First-principles data

Compound; System; Functional; Remark; Result
SiO2 on the polar faces of GaN; "N vacancy with added F (charge +2; 1.4 Å into the GaN from the interface at the Ga face (0001) of GaN; nearest its centre are F at 0.0 Å, Ga at 2.1 Å and Ga at 2.1 Å) in a stack"; PBEsol on HSE06 geometries; "atoms' shifts narrowly missed their lab check; one small model of the interface"; "initial-state N 1s core-level binding-energy shift from the defect, 2-atom mean at 3.1 Å from the defect's centre, sort ranked 3rd highest in value of 3 there 0.82 eV; initial-state N 1s core-level binding-energy shift from the defect, 2-atom mean at 3.1 Å from the defect's centre, sort ranked 2nd highest in value of 3 there 0.91 eV; initial-state contribution to the defect-induced N 1s binding-energy shift ΔEB of an individual atom 3.1 Å from the defect center (algebraically largest of 3 distinct shifts at that distance) 1.21 eV; defect-induced initial-state ΔEB(N 1s) for one atom at a distance of 3.2 Å from the defect center 0.88 eV; defect-induced initial-state ΔEB(N 1s) for one atom at a distance of 3.3 Å from the defect center 1.04 eV; defect-induced N 1s core-level binding energy shift (initial-state approximation, single atom at 3.4 Å from the defect centre, lower-valued of 2 groups there) 0.76 eV"
coherently strained Al0.25Ga0.75N on GaN(0001); "interstitial H (charge +1; 5.4 Å into the GaN from the interface at the N face (000-1) of GaN; nearest its centre are H at 0.0 Å, N at 1.0 Å and Ga at 2.0 Å) in a stack"; PBEsol on HSE06 geometries; "atoms' shifts narrowly missed their lab check; one small model of the interface; the alloy is an ordered stand-in"; defect-induced N 1s core-level binding energy shift (initial-state approximation, mean of 2 atoms at 2.7 Å from the defect centre) 0.56 eV